First-principles data

DFT (PBEsol) run on surface-hydroxylated α-Al2O3(0001) with bridge-bonded OH at an areal density of 15.3 nm⁻², band of the Al-O stretch of OH bonded to two Al (one mode per cell) at the reacting site before the step O-HfCl3* + H2O → O-HfCl2(OH)* + HCl (earlier: HfCl4 binds at O-H and loses Cl as HCl), 1.4 nm² per periodic cell (remark: not checked against measurements; less sure, as it couples to atoms that were held) finished: IR band intensity per simulation cell (electric field along the surface normal) = 5.1 km/mol
DFT (r2SCAN) run on amorphous indium zinc oxide with an atomic In:Zn ratio of 1:2, O atom (bonded to 2 In and 2 Zn; to 3 In and 1 Zn without the defect; 2.25 Å from the defect) at an O vacancy holding one H (charge +1; as H on metal; the missing O was bonded to 1 In and 3 Zn; nearest metals Zn at 1.7 Å, Zn at 2.0 Å, Zn at 2.3 Å, In at 2.8 Å and In at 3.1 Å) (remark: not checked against measurements; a learned potential made the glass; includes a lasting rearrangement of the glass; without the cell's charged background, about 0.2 eV higher per unit of positive charge; with the core hole its sign may differ) finished: initial-state chemical shift of the O 1s binding energy from its mean in the defect-free film = -0.19 eV, initial-state contribution to the O 1s binding energy shift, referenced to the same atom with no defect present = 0.22 eV
PBEsol on HSE06 geometries run on Mg1 O1, Li at the Mg position adjacent to Ga at the Mg position, charge -1, spin 1/2, about C2v symmetry, nucleus: Mg with 6 O at 2.02 to 2.11 Å, 4.36 Å from the atom with the most spin, mean of 2 alike (remark: this charge is never the stable one) finished: ²⁵Mg quadrupolar coupling constant CQ = -4.34 MHz, net unpaired spin inside the atomic Voronoi polyhedron = 0.010 electrons
PBEsol on rescaled r²SCAN geometries run on N1 Ta1 (No. 225), self-supporting film (orientation (100), thickness 1.32 nm), 6-layer slab at 300 K, current in the [011] direction (remark: not checked against measurements) finished: Sharvin conductance per unit width = 21.2 G₀/nm, ballistic conductance per unit cross-sectional area = 1.25 ×10¹⁵ S/m², per-area ballistic conductance ratio (G/A)/(G/A)_bulk = 0.751, bulk-normalized conductivity (CRTA, same τ as bulk) = 0.597
r²SCAN+rVV10 run on Si(100)-(2×1):H with one H bonded to each Si of every dimer, band of the antisymmetric C-H stretch of CH3 bonded to C (the higher in wavenumber of 2 such; 4 modes per cell) at the reacting site after the step Si-H* + Ir(acac)3 → Si-Ir(acac)2* + Hacac, 1.2 nm² per periodic cell (remark: the product may have lower forms) finished: average length of the stretching bonds = 1.090 Å, bond-projected interatomic force constant in Cartesian coordinates = 30.7 eV/Å²
HSE06-D3(BJ)//r²SCAN+rVV10 run on Ge(110), with one H on each top Ge atom, etch step (*Ge)(*GeH)2GeH + NF2(g) → (*Ge)(*GeH)2Ge• + NHF2(g) (NF2• taking H), 1.36 nm² cell (remark: its k-points omit Γ, so the gap may be too wide) finished: calculated band gap of the thin slab before the reaction step, including surface states = 2.47 eV, pre-reaction highest occupied energy level of the slab with respect to vacuum = -5.15 eV, vacuum-aligned LUMO level of the starting slab = -2.68 eV, calculated thin-slab energy gap at the reaction saddle point, taking surface states into account = 1.21 eV, calculated electronic band gap of the thin slab model at the end of the step, including surface states, with any evolved gas removed = 1.15 eV, highest occupied energy level of the slab relative to vacuum after the reaction step and removal of any gaseous product = -5.03 eV
HSE06 (partly with r²SCAN force constants) + T-matrix and Boltzmann transport run on Ga1 In1 O4 Zn1 (No. 160), Pb at the Ga position, orientationally averaged, ordered configuration, +1 charge state, without scattering by free carriers (remark: the same calculation in r2SCAN missed its lab check on dopants that give free carriers; the defect's scattering is probably a little low; the real, disordered material conducts heat much less well) finished: defect concentration at which κ_latt(300 K) is 10% below its defect-free value = 2.7e+19 per cm³, defect concentration at which κ_latt(300 K) is 50% below its defect-free value = 5.9e+20 per cm³
optB86b-vdW on r²SCAN geometries run on MoP (P-6m2), Re on Mo's site, rich limits set by the pure elements or spontaneous vacancies, ignoring other compounds (remark: not checked against measurements) finished: solution energy of Re under Mo-rich conditions, relative to bulk Re = 0.88 eV, solution energy of Re under P-rich conditions, relative to bulk Re = -0.49 eV